| formula | system | method | remark | result |
|---|---|---|---|---|
| the reaction N2H4* → NH2NH* + H* on Ir(211) precovered with 1.6 (MeCp) per nm² | 1.82 nm² cell | r2SCAN+rVV10//rev-vdW-DF2 | the same calculation in rev-vdW-DF2 missed its lab check on clean surfaces' barriers | activation barrier from the adsorbed reactant 0.58 eV; reverse activation barrier from the separately adsorbed products 1.35 eV |
| reaction Co(tmeda)Cl2* → Co(CH3N(CH3)CH2CHN(CH3)CH3)Cl2* + H* on Si-terminated CoSi2(111) | tmeda: tetramethylethylenediamine | RPBE//rev-vdW-DF2 | the barrier may be far too high, as the path may not begin at the reactant's lowest pose; only an estimate, as no saddle converged | activation barrier from the adsorbed reactant 1.03 eV; energy of the transition state relative to the gas-phase reactant 0.74 eV |
| reaction Co(tmeda)Cl2* → Co(CH3N(CH2)CH2CH2N(CH3)CH3)Cl2* + H* on Co/Si-terminated CoSi(100) precovered with 3.8 I per nm² | 1.56 nm² cell, tmeda: tetramethylethylenediamine | r2SCAN+rVV10//rev-vdW-DF2 | the same calculation in rev-vdW-DF2 missed its lab check on clean surfaces' barriers; the energy of spin polarization is rev-vdW-DF2's; the search may have missed a lower arrangement of the layer; the slab's lower magnetic state isn't used; may be off by tenths of an eV, from the treatment of spin | activation barrier from the adsorbed reactant 1.36 eV |
| dissociation of adsorbed SiH₃Cl into adsorbed SiH₃ and Cl on PF₃-precovered Ni/Si-terminated NiSi(111) (2.6 PF₃/nm²) | 1.16 nm² cell | optB88-vdW//rev-vdW-DF2 | the same calculation in rev-vdW-DF2 missed its lab check on clean surfaces' barriers; an adsorbed state may be short-lived | activation barrier from the adsorbed reactant 0.63 eV |
| surface reaction MoO₂I₂_ads → MoOI₂_ads + O_ads on Mo(321) with 7.2 × 10¹⁴ cm⁻² of preadsorbed CH₃ | 1.11 nm² cell | r2SCAN+rVV10//rev-vdW-DF2 | the same calculation in rev-vdW-DF2 missed its lab check on clean surfaces' barriers; the layer rearranges into a higher form than its reference, and a lower one may exist; the saddle has no imaginary mode on a rigid slab; the search may have missed a lower arrangement of the layer | activation barrier from the adsorbed reactant 0.48 eV |
| the reaction CH3CH(CH3)OH* → CH3CH(CH3)O* + H* on Ru(0001) precovered with 1.3 dmbd per nm² | 1.59 nm² cell, dmbd: 2,3-dimethylbutadiene | rev-vdW-DF2 | this method missed its lab check on clean surfaces' barriers | activation barrier from the adsorbed reactant 0.56 eV |
| hydrogen loss from adsorbed SiHBr₃ (SiHBr₃* → SiBr₃* + H*) on the Mo/Si-terminated (110) slab of tetragonal MoSi₂ | - | RPBE//rev-vdW-DF2 | it probably has a faster way to split; the saddle is mainly another motion than the bond's breaking | activation barrier from the adsorbed reactant 0.08 eV; energy of the transition state relative to the gas-phase reactant -0.84 eV |
| the reaction AlH(CH3)2* → Al(CH3)2* + H* on Al-terminated RuAl(100) precovered with 1.9 dmbd per nm² | 1.61 nm² cell, dmbd: 2,3-dimethylbutadiene | RPBE//rev-vdW-DF2 | - | activation barrier from the adsorbed reactant 1.31 eV; energy of the transition state relative to the gas-phase reactant 0.61 eV |
| reaction Rh(CH2CHCHCH2)(Cp)* → Rh(CH2CHCCH2)(Cp)* + H* on Rh(111) precovered with 12.7 H per nm² | 1.57 nm² cell | optB88-vdW//rev-vdW-DF2 | the same calculation in rev-vdW-DF2 missed its lab check on clean surfaces' barriers; an adsorbate's ring lies on the surface, and has nearly left its metal; an adsorbed state may be short-lived; the barrier may be too high, as the path starts above the reactants' lowest state | activation barrier from the adsorbed reactant 1.70 eV |
| the reaction Al(N(CH3)3)* → Al* + N(CH3)3* on Al-terminated Ni2Al3(10-11) | - | RPBE//rev-vdW-DF2 | - | activation barrier from the adsorbed reactant 0.66 eV |
| decomposition CH₃OH* → CH₃* + OH* on θ-CuAl₂(101) with Al/Cu termination | - | optB88-vdW//rev-vdW-DF2 | the same calculation in rev-vdW-DF2 missed its lab check | activation barrier from the adsorbed reactant 1.06 eV; energy of the transition state relative to the gas-phase reactant 0.32 eV |
| reaction MoO₂* → MoO* + O* on Si-terminated Mo₃Si(110) precovered with 11.8 O per nm² | 1.35 nm² cell | rev-vdW-DF2 | this method missed its lab check on clean surfaces' barriers; the surface itself rearranges; the layer rearranges into a higher form than its reference, and a lower one may exist; the layer has a lower arrangement that the search missed | activation barrier from the adsorbed reactant 1.37 eV |
| reaction Al(C2H5)2(dmap)* → Al(C2H5)(dmap)* + C2H5* on Al/Cu-terminated η2-CuAl(001) (axes b < c < a) | dmap: 1-dimethylamino-2-propoxide | optB88-vdW//rev-vdW-DF2 | the same calculation in rev-vdW-DF2 missed its lab check; the barrier may be too low, as DFT didn't follow the whole path; the barrier may be far too high, as the path may not begin at the reactant's lowest pose | activation barrier from the adsorbed reactant 0.48 eV; energy of the transition state relative to the gas-phase reactant -1.75 eV |
| reaction Hf(HCl)(NH2)CpCl* → Hf(NH2)CpCl* + HCl* on Hf/N-terminated HfN(100) | - | rev-vdW-DF2 | this method missed its lab check; a reactant or product has no intact minimum | activation barrier from the adsorbed reactant 0.09 eV |
| the reaction TaI5* → TaI4* + I* on Al-terminated Al3Ta(110) precovered with 17.2 H per nm² | 1.4 nm² cell | RPBE//rev-vdW-DF2 | the surface itself rearranges; it may split as it lands; the search may have missed a lower arrangement of the layer; may include a further rebuilding of the surface | activation barrier from the adsorbed reactant 0.14 eV |
| cleavage of AlH₃Br* into AlH₂Br* + H* on a D0₂₃ ZrAl₃(110) slab terminated by Al | - | RPBE//rev-vdW-DF2 | - | activation barrier from the adsorbed reactant 0.06 eV |
| reaction AlI₃* → AlI₂* + I* on Al-terminated Al₃Ti(110) precovered with 6.4 I per nm² | 1.4 nm² cell | optB88-vdW//rev-vdW-DF2 | the same calculation in rev-vdW-DF2 missed its lab check on clean surfaces' barriers; the layer rearranges into a higher form than its reference, and a lower one may exist; an adsorbed state may be short-lived; it may split as it lands; the layer has a lower arrangement that the search missed; the surface itself rearranges; only an estimate, as no saddle converged; the reactant is unbound in this method, so this means little | activation barrier from the adsorbed reactant 0.51 eV |
| cleavage of SiH₃Cl* into SiH₃* + Cl* on a tetragonal WSi₂(112) slab terminated by Si and pre-covered by 9.6 CO per nm² | 1.24 nm² cell | rev-vdW-DF2 | this method missed its lab check on clean surfaces' barriers; the surface itself rearranges; the layer rearranges into a lower form than its reference; an adsorbed state may be short-lived; the layer has a lower arrangement that the search missed; counts from the reactant's rearranged layer; the top may be too high, as its layer is in a higher form than the reactant's; the search may have missed a lower arrangement of the layer; may include a further rebuilding of the surface; the layer is metastable | activation barrier from the adsorbed reactant 1.41 eV |
| Al(C₂H₅)(dmap)* → Al(C₂H₅)* + dmap* over the Al-terminated NiAl(100) slab | dmap: 1-dimethylamino-2-propoxide | RPBE//rev-vdW-DF2 | - | activation barrier from the adsorbed reactant 0.31 eV |
| the reaction SiH2SiH2* → 2 SiH2* on Si-terminated HfSi(210) (axes b < c < a) | - | r2SCAN+rVV10//rev-vdW-DF2 | the same calculation in rev-vdW-DF2 missed its lab check | activation barrier from the adsorbed reactant 0.98 eV |
| CCHCHCHCCHCHC* dissociation into CHCHCCHCHC* and CHC* on Pt(111) | - | optB88-vdW//rev-vdW-DF2 | the same calculation in rev-vdW-DF2 missed its lab check | activation barrier from the adsorbed reactant 1.21 eV |
| the reaction Pt(CH2CHCH2)2* → Pt(CH2CHCH2)(CH2CHCH)* + H* on Si-terminated PtSi(011) (axes b < a < c) precovered with 3.8 CH3 per nm² | 1.58 nm² cell | r2SCAN+rVV10//rev-vdW-DF2 | the same calculation in rev-vdW-DF2 missed its lab check on clean surfaces' barriers; the layer rearranges into a higher form than its reference, and a lower one may exist; the barrier may be too high, as the path starts above the reactants' lowest state; the barrier may be too low, as DFT didn't follow the whole path | activation barrier from the adsorbed reactant 1.43 eV |